Simulation summary

tetragonal Cu2ScIn5P4S4 in I-42m, tetragonal by r2SCAN meta-GGA -> average electron effective mass 0.21 m0
monoclinic Pb3Zn4Te7 in Cm, monoclinic by DFT-LDA (remark: doubtful) -> average electron effective mass 0.69 m0
trigonal HfMo2S8 in P-3m1, trigonal by rev-vdW-DF2 -> average electron effective mass 0.83 m0
cubic Li3AsO4 in P-43n, cubic by DFT (PBEsol) -> average electron effective mass 0.57 m0
tetragonal SO3 in P-421c, tetragonal, pressure: 1 GPa by PBEsol+D3 -> average electron effective mass 1.16 m0
rhombohedral Zr2Si5C7 in R3m, rhombohedral by r2SCAN meta-GGA -> average electron effective mass 0.34 m0
orthorhombic CCl2F3I in Cmce, orthorhombic, uniaxial strain ∥ [001]: -2.4% by rVV10 -> average electron effective mass 1.17 m0
rhombohedral YGaCl6 in R-3, rhombohedral, cell parameters taken from BiGaCl6 by DFT (PBEsol) -> average electron effective mass 0.95 m0
orthorhombic C2H6S2 in P212121, orthorhombic, +3% [100]/[010] shear strain by r²SCAN+D3(BJ)-ATM -> average electron effective mass 1.39 m0
monoclinic Ge3STe2 in Cm, monoclinic by optB88-vdW -> average electron effective mass 0.21 m0
monoclinic ordered CdHf0.5Zr0.5N2 in P2/m, monoclinic, cell parameters taken from Mg2HfZrN4 by HSE06 hybrid DFT (remark: doubtful) -> average electron effective mass 0.86 m0
tetragonal Ca2CrO3I in P4/nmm, tetragonal, cell parameters taken from Ca2CrO3Br by r²SCAN+rVV10 (remark: doubtful) -> average electron effective mass 1.68 m0